Simulation summary

We ran PW91 on TiPtSi [F4̄3m, #216] and found that its atomic volume is 17 A^3/atom.
When MoTiCr₂N₄ [P2/m, #10] is calculated with r2SCAN (remark: doubtful), the net magnetic moment μ is 0.5 μB/atom.